Calculated properties

Q: What does G0W0@ωB97X-D3(BJ)//ωB97X-D3(BJ) give for gaseous AlHF2 (name: difluorohydridoaluminium)?
A: The binding energy of the occupied level numbered 1 from the HOMO, degenerate sets counted once is 13.4 eV.

Task: estimate the optB88-vdW//rev-vdW-DF2 result for the reaction Ta(Cp)* → Ta* + (Cp)* on Si-terminated TaSi2(10-12) precovered with 15.7 Si per nm² (1.53 nm² cell) (remark: the same calculation in rev-vdW-DF2 missed its lab check on clean surfaces' barriers; the surface itself rearranges; the layer rearranges into a lower form than its reference; an adsorbed state may be short-lived; the layer has a lower arrangement that the search missed; the layer is metastable; DFT didn't follow the whole path).
Answer: reverse activation barrier from the separately adsorbed products 2.40 eV

Q: What does r2SCAN give for the (C_Si–N_C) defect complex in 4H-CSi [P63mc, no. 186] (4H polytype, charge 0, Cs symmetry, local vibrational mode: the 2nd highest of 3, mostly of atoms other than the defect's C and N, in a phonon gap) (remark: its lab check passed, but had no case like this)?
A: The harmonic vibrational frequency is 713 cm⁻¹ and the harmonic wavenumber for ¹²C → ¹³C substitution at a site 1.57 Å from the C atom of the defect is 702 cm⁻¹.

Q: What does r2SCAN on r2SCAN+rVV10 geometries give for an N atom (bonded to 2 C and Zr; accepting an H bond from O) of intact adsorbed ZrCp(NMe2)3 on amorphous Al2O3 with a surface OH density of 7.2 nm⁻² (coverage 0.45 per nm²) (remark: one small patch, and a learned potential made the glass; the surface is metastable, as it has a lower form; at best metastable, as a reacted form is lower; a bond of the surface opens)?
A: The Bader effective charge of nitrogen in the ground state is -1.29 e, the Bader charge on core-ionised N, counting the hole's positive charge is -1.22 e and the Bader electrons gained by the adsorbate upon core-hole creation (overestimates the charge transfer) is 0.10.

Q: What does RPBE give for N on S's site in 2H-MoS2 [P63/mmc] (2H polytype, at the measured lattice, charge -1, C3v symmetry, local vibrational mode: the 2nd highest of 3, 2-fold degenerate)?
A: The harmonic vibrational frequency is 539 cm⁻¹.

Task: estimate the LAK on r2SCAN geometries result for an O atom (bonded to 3 Ga; 2.96 Å from the defect) at an O vacancy with one H 3.9 Å away (charge -1; as H on metal; the missing O was bonded to 3 Ga; the metals nearest to the vacant site are Ga at 1.3 Å, Ga at 1.5 Å, Zn at 1.8 Å, Zn at 3.2 Å and Zn at 3.3 Å) in amorphous Ga-Zn oxide (Ga:Zn = 1:1) (remark: such values missed their lab check; a learned potential made the glass; metals trap two of the electrons).
Answer: ¹⁷O quadrupole coupling constant (C_Q) 4.72 MHz

Task: estimate the LAK on r2SCAN geometries result for a Zn atom (bonded to 4 O at 1.89 to 2.09 Å) in amorphous In-Ga-Zn oxide (In:Ga:Zn = 2:1:2) (defect-free, quenched sample 6) (remark: such values missed their lab check; a learned potential made the glass).
Answer: ⁶⁷Zn NQCC (C_Q) 21.4 MHz

Task: estimate the ωB97M-V//ωB97X-D3(BJ) result for the gas-phase dissociation SbH2(NiPr2)⁺ → SbH2 + NiPr2⁺ (rearranged) (remark: not checked against measurements; the ion is at best metastable).
Answer: 0 K dissociation energy -0.66 eV

Q: What does r2SCAN+rVV10 give for a single Al adatom at an A step (with a square microfacet) of Au(111) (remark: this method missed its lab check on metal adatoms; the adatom is metastable, as it's lower once it enters or rearranges the surface)?
A: The atomic adsorption energy at the ascending step edge, relative to the free atom (negative if bound) is -4.574 eV.

Task: estimate the RPBE//r2SCAN+rVV10 result for the ligand transfer F* + SiH2Cl2 → Cl* + SiH2FCl, which hands Cl to a top Li atom (originally bonded to 5 F) on LiF(100) slab (1.18 nm² cell) (remark: not checked against measurements).
Answer: reactant adsorption energy before reaction (negative means binding) 0.20 eV, reaction energy ΔE = E(separated products) − E(separated reactants) 0.07 eV, reaction energy from the separated reactants to the adsorbed products, before desorption 0.24 eV and E_des(product) -0.16 eV

Q: What does r2SCAN+rVV10 give for a ferroelectric Pca2_1 ZrO2(111) film sandwiched between Ru(0001) electrodes under short-circuit conditions (6 cation planes thick, hcp Ru strained to fit the film, abrupt single-domain model, polarization counted from cubic fluorite, with 1/2 O removed and 1/2 F added for each outermost cation at its top interface, polarized toward the top interface, at the interface that the polarization points toward) (remark: not checked against measurements)?
A: The area-normalised count of contacts from film oxygen to electrode ruthenium is 4.4 per nm², the closest O(film)···Ru(electrode) contact is 2.02 Å, the average contact length d_avg from oxygen in the film to ruthenium in the electrode is 2.06 Å, the area-normalised count of contacts from film zirconium to electrode ruthenium is 30.6 per nm², the closest Zr(film)···Ru(electrode) contact is 2.84 Å and the average contact length d_avg from zirconium in the film to ruthenium in the electrode is 3.27 Å.

Task: estimate the DD-PBE0 on HSE06 geometries result for the (Al_Y–Hf_Y) defect complex in cubic O3Y2 [Ia-3, no. 206] (charge 0, spin 1/2, on the Y site with 6 O at a mean 2.28 Å and the Y site with 6 O at a mean 2.28 Å, about C1 symmetry, nucleus: O with 4 Y at 2.23 to 2.31 Å, 4.09 Å from the atom with the most spin).
Answer: isotropic ¹⁷O hyperfine constant A_iso -22.0 MHz, axial component of the ¹⁷O hyperfine tensor, (A∥ − A_iso)/2 -4.26 MHz and local spin population from Voronoi analysis 0.077 electrons

Task: estimate the HSE06 result for Sn_In in ordered In0.5Al0.5P [P-4m2, no. 115] (remark: a lower state may be missing; a charge may not be stable; this method missed its lab check).
Answer: donor level (0/+1) above Ev 2.11 eV, donor ionization energy (0/+1) 0.16 eV, acceptor ionization energy (-1/0) 2.17 eV and acceptor level (-1/0) below Ec 0.09 eV

Task: estimate the LAK on r2SCAN geometries result for an O atom (bonded to 2 Ga and 1 Zn; 3.20 Å from the defect) (the higher in coupling of 2 such) at an O vacancy (charge 0; the missing O was bonded to 2 Ga and 1 Zn; nearest metals Zn at 1.6 Å, Ga at 1.7 Å, Ga at 1.7 Å, Ga at 3.2 Å and Ga at 3.7 Å) in amorphous gallium zinc oxide with an atomic Ga:Zn ratio of 5:1 (remark: such values missed their lab check; a learned potential made the glass).
Answer: ¹⁷O quadrupole coupling constant (C_Q) 4.68 MHz

Q: What does rev-vdW-DF2 give for iridium incorporated at one aluminum lattice site in the surface plane of Al-terminated gamma-phase TiAl(110) (indices of the four-atom cell) (remark: this method missed its lab check on pure metals)?
A: The E_sub (Ir replacing Al, solid Ir and Al as references) is -0.49 eV and the segregation energy E_seg with respect to the same type of site at a depth of 5.5 Å (negative if this site is favoured) is 0.50 eV.

Task: estimate the PBE0-D3(BJ)/SMD//B3LYP-D4 result for the aqueous SiH2(GeH3)-GeH3 + OH⁻ reaction (Si–Ge cleavage, SiGe cluster model) (4 further explicit waters, etchant at 1 mol/L, associative path) (remark: this method missed its lab check; the change with temperature is unreliable; ωB97M-V's barriers for Ge and SiGe are far above those from measured etch rates).
Answer: log10 of the pseudo-first-order Eyring rate constant per bond in s⁻¹ at 80 °C and 1 mol/L etchant 3.3

Task: estimate the HSE06 on r2SCAN geometries result for an In atom (with a share of the trapped electrons; neighbours O at 2.17, 2.26, 2.27 and 2.43 Å; nearest metal Zn at 2.80 Å; 1.64 Å from the defect) at an O vacancy (charge 0; the missing O was bonded to 1 In and 2 Zn; nearest metals Zn at 1.6 Å, In at 1.6 Å, Zn at 1.9 Å, Ga at 3.4 Å and Ga at 3.6 Å) in amorphous phase of In-Ga-Zn-O with 1:2:1 cation stoichiometry (remark: such values missed their lab check, which had only other elements; a learned potential made the glass).
Answer: ¹¹⁵In quadrupolar coupling constant C_Q -280 MHz and quadrupolar asymmetry 0.82

Q: What does transition-state theory on RPBE with PBEsol's prefactor give for a Fe adatom on Pd(100) (remark: the same calculation in r2SCAN+rVV10 missed its lab check on barriers; the slab's magnetism may be an artefact; the prefactor is assumed, and may be tenfold off)?
A: The adatom-surface atom exchange rate per path at 25 °C is 8000 s⁻¹, the adatom-surface atom exchange rate per path at 100 °C is 450000 s⁻¹, the adatom-surface atom exchange rate per path at 250 °C is 4.4e+07 s⁻¹ and the adatom-surface atom exchange rate per path at 400 °C is 5.6e+08 s⁻¹.

Q: What does rev-vdW-DF2 give for the elementary step CH2NH2* + * → CH2* + NH2* on Al-terminated Ni2Al3(10-11)?
A: The carbon-nitrogen distance in the activated complex (bond being broken) is 2.48 Å, the ν‡ (magnitude of the imaginary frequency, fixed slab) is 294 cm⁻¹, the net charge on the adsorbate at the saddle point (Bader partitioning) is -1.34 e and the ZPE correction to Ea,fwd is -0.19 eV.

Q: What does r2SCAN+rVV10//rev-vdW-DF2 give for the reaction Al(CH3CH(CH2)CH3)3* + CuCl* → Al(CH3CH(CH2)CH3)3Cl* + Cu* on Al/Cu-terminated θ-CuAl2(101) (remark: this method puts whole depositions too far uphill)?
A: The ΔE_rxn (species adsorbed separately) is 0.05 eV.

Q: What does r2SCAN+rVV10 give for the band of the symmetric Mo-O stretch of O bonded to In and Mo (one mode per cell) at the reacting site after the step MoO2Cl2 → MoO2Cl* + Cl* on bare InAs(110) (1.6 nm² cell) (remark: the product may have lower forms)?
A: The harmonic frequency is 905 cm⁻¹.

Task: estimate the rev-vdW-DF2 result for an ordered monolayer of the sulfonic acid C6H6O3S (R-SO3H → RSO3* + H*, R = phenyl, H* on a surface anion) on bare TiO2(110) in the rutile structure (5.23 molecules per nm², 2 per cell) (remark: this kind of calculation missed its lab check; sensitive to the slab's thickness; not every molecule is bonded to the surface; protons moved, so the layer isn't quite the equation's product).
Answer: monolayer thickness (top atom of the uncoated surface to top atom of the molecules, excluding H) 6.5 Å

Q: What does r2SCAN+rVV10 give for wurtzite Al0.86B0.14N(0001) sandwiched between short-circuited Ti(0001) electrodes (8 cation planes thick, ordered alloy with zigzag chains of the rarer cation, hcp Ti strained to fit the film, single domain) (remark: not checked against measurements)?
A: The minor principal strain imposed on the electrode to fit the film (positive in tension) is 3.5 % and the higher principal misfit strain in the electrode fitted to the film (+ tensile, − compressive) is 3.8 %.

Q: What does r2SCAN+rVV10//rev-vdW-DF2 give for the reaction AlH(N(CH3)2)2* → AlH(N(CH3)2)* + N(CH3)2* on Al-terminated NiAl(100) (remark: this method puts whole depositions too far uphill)?
A: The ΔE_rxn (species adsorbed separately) is 0.00 eV.

Q: What does HSE06 give for F_O in alpha-NbO2 [I41/a, no. 88] (on the 16f site with 3 Nb neighbours at a mean 2.08 Å) (remark: a lower state may be missing; may be too shallow; this method missed its lab check)?
A: The donor level (0/+1) above Ev is 1.16 eV and the donor ionization energy (0/+1) is 0.34 eV.

Task: estimate the r2SCAN result for HfO2 in the monoclinic P21/c phase, Sc substituting on 6.25% of cation sites and H on 3.12% of anion sites (stress-free, one quasi-random Hf30Sc2O62H2 cell) (remark: not checked against measurements).
Answer: shortest lattice parameter of the pseudocubic cell 5.117 Å, middle pseudocubic lattice parameter 5.168 Å and largest of the three pseudocubic cell lengths 5.292 Å

Q: What does LAK give for substitutional La at the Ti site in an amorphous HfO2 stack between TiN(001) electrodes (0.7 Å from the electrode's outer plane at interface 1, at a site bonded to 5 N + 1 O, 8.6×10¹³ per cm²) (remark: one site in one model; only its sign was checked against measurements)?
A: The electron injection barrier shift (positive = EWF increase) is -0.08 eV.

Q: What does r2SCAN on r2SCAN+rVV10 geometries give for an unsupported (010) nanosheet comprising 6 cationic layers of antipolar Pbca-HfO2 (indexed on a 10.0 × 5.2 × 5.0 Å cell, with 2 HF taken up on each face per 50 Å² cell) (remark: not checked against measurements; the bare film is only metastable)?
A: The average adsorption energy E_ads per HF molecule, referenced to the clean slab (negative if favourable) is -2.844 eV.

Task: estimate the rev-vdW-DF2//r2SCAN+rVV10 result for the reaction HCl(g) → Cl* + H* (dissociative adsorption; Cl goes to the In adatom and H to the In rest atom) at an adatom and the nearest rest atom (bare In and bare In) on clean InN(0001)-2×2 with In adatoms (1.30 nm² cell) (remark: r2SCAN+rVV10 missed its lab check on barriers; a barrierless path may exist; the path was followed in a higher electronic state; the surface has already gained unpaired spins).
Answer: Ea from the adsorbed state 0.12 eV

Task: estimate the harmonic transition-state theory on RPBE//rev-vdW-DF2 result for CO2* → CO* + O* over Ir(111) with a CO precoverage of 3.9 per nm² (1.03 nm² cell) (remark: the reactant is unbound in this method, so this means little).
Answer: log10(k1/s⁻¹), forward step, T = 200 °C -3.1, log10(k1/s⁻¹), forward step, T = 300 °C -0.7 and log10(k1/s⁻¹), forward step, T = 400 °C 1.0

Q: What does RPBE on rescaled rev-vdW-DF2 geometries give for Ir in place of one Si atom 3.4 Å below the Si/Ti-terminated TiSi(210) surface (axes b < c < a) (remark: the same calculation in rev-vdW-DF2 missed its lab check on pure metals)?
A: The E_sub (Ir replacing Si, solid Ir and Si as references) is 0.48 eV and the segregation energy E_seg with respect to the same type of site at a depth of 5.0 Å (negative if this site is favoured) is -0.15 eV.

Task: estimate the G0W0@ωB97X-D3(BJ)//ωB97X-D3(BJ) result for gaseous Zr(SiMe3)Cl3 (name: trichloro(trimethylsilyl)zirconium) (remark: not checked against measurements).
Answer: binding energy of the occupied level numbered 1 from the HOMO, degenerate sets counted once 8.7 eV, binding energy of the occupied level numbered 2 from the HOMO, degenerate sets counted once 11.1 eV, binding energy of the occupied level numbered 3 from the HOMO, degenerate sets counted once 11.9 eV, binding energy of the occupied level numbered 4 from the HOMO, degenerate sets counted once 12.2 eV, binding energy of the occupied level numbered 5 from the HOMO, degenerate sets counted once 12.5 eV and binding energy of the occupied level numbered 6 from the HOMO, degenerate sets counted once 13.1 eV